r2SCAN+rVV10 run on V,N-codoped monoclinic HfO2 (P21/c) with V on 12.5% of cation sites and N on 6.25% of anion sites, cell and ions relaxed to zero stress, single Hf28V4O60N4 SQS cell finished: CN_eff(V) = 3.6